Calculated properties

Q: What does r2SCAN give for the 30° Shockley partial in CdTe (F-43m) (Burgers vector 1/6⟨112⟩, line along ⟨110⟩, glide plane (111), core structure: shuffle set, without the glide set's core column, dipole array with cores 21 Å apart) (remark: not checked against measurements)?
A: The lowest Voronoi volume change per atom with respect to the bulk, Te core is -3.6 % and the maximum Voronoi volumetric strain of an atom at the Te core, relative to bulk is 16.8 %.

Task: estimate the r2SCAN result for the Frank partial at the edge of an interstitial-type faulted loop in GaP (gallium phosphide) (F4̄3m, #216) (1/3⟨111⟩ partial dislocation, line along ⟨110⟩, fault in the (111) plane, core configuration of lowest energy found, periodic dipoles with 19 Å between cores) (remark: not checked against measurements).
Answer: lowest Voronoi volume change per atom with respect to the bulk, Ga core -10.4 % and maximum Voronoi volumetric strain of an atom at the Ga core, relative to bulk 12.1 %

Q: What does r2SCAN give for the 90-degree Shockley partial in GaSb (gallium antimonide) (F4̄3m, #216) (Burgers vector 1/6⟨112⟩, line along ⟨110⟩, glide plane (111), core structure: glide set, with the single-period reconstruction, dipole array with cores 21 Å apart) (remark: not checked against measurements)?
A: The lowest Voronoi volume change per atom with respect to the bulk, Ga core is -5.7 % and the maximum Voronoi volumetric strain of an atom at the Ga core, relative to bulk is 6.0 %.

Task: estimate the r2SCAN result for the sessile 1/6⟨20-23⟩ partial bounding an I1 basal stacking fault in InN (indium nitride) (P6₃mc, #186) (Burgers vector b = 1/6⟨2-203⟩, dislocation line ∥ ⟨11-20⟩, stacking fault plane (0001), most stable core found, periodic dipole array, core–core distance 15 Å) (remark: not checked against measurements).
Answer: lowest Voronoi volume change per atom with respect to the bulk, In core -7.3 % and maximum Voronoi volumetric strain of an atom at the In core, relative to bulk 17.3 %

Q: What does r2SCAN give for the full 60° dislocation in Ge (germanium) (Fd3̄m, #227) (Burgers vector 1/2⟨110⟩, line along ⟨110⟩, glide plane (111), core structure: shuffle set, reconstructed, split or spread over 6 Å, dipole array with cores 18 Å apart) (remark: not checked against measurements)?
A: The min. ΔV_Voronoi/V_bulk at the core is -6.5 % and the maximum change in atomic Voronoi volume relative to bulk at the dislocation core is 11.9 %.

Task: estimate the RPBE result for the 1/2⟨111⟩ dislocation of edge character in Fe (iron) (Im3̄m, #229) (b = 1/2⟨111⟩, line direction ⟨112⟩, slip plane (110), periodic dislocation dipole, core separation 22 Å) (remark: not checked against measurements).
Answer: min. ΔV_Voronoi/V_bulk at the core -4.0 %, maximum change in atomic Voronoi volume relative to bulk at the dislocation core 16.0 % and w_edge (25–75% of the edge slip) 5.6 Å

Task: estimate the r2SCAN result for the Frank partial at the edge of an interstitial-type faulted loop in BP (boron phosphide) (F4̄3m, #216) (1/3⟨111⟩ partial dislocation, line along ⟨110⟩, fault in the (111) plane, core configuration of lowest energy found, periodic dipoles with 16 Å between cores) (remark: not checked against measurements).
Answer: lowest Voronoi volume change per atom with respect to the bulk, B core -14.1 % and maximum Voronoi volumetric strain of an atom at the B core, relative to bulk 15.9 %

Q: What does r2SCAN give for the Frank partial at the edge of an interstitial-type faulted loop in AlAs (aluminum arsenide) (F4̄3m, #216) (1/3⟨111⟩ partial dislocation, line along ⟨110⟩, fault in the (111) plane, core configuration of lowest energy found, periodic dipoles with 19 Å between cores) (remark: not checked against measurements)?
A: The lowest Voronoi volume change per atom with respect to the bulk, Al core is -10.0 % and the maximum Voronoi volumetric strain of an atom at the Al core, relative to bulk is 11.2 %.

Q: What does PBEsol give for the 1/2⟨111⟩ dislocation of edge character in Nb (niobium) (Im3̄m, #229) (b = 1/2⟨111⟩, line direction ⟨112⟩, slip plane (110), periodic dislocation dipole, core separation 25 Å) (remark: not checked against measurements)?
A: The min. ΔV_Voronoi/V_bulk at the core is -3.5 %, the maximum change in atomic Voronoi volume relative to bulk at the dislocation core is 11.9 % and the w_edge (25–75% of the edge slip) is 6.4 Å.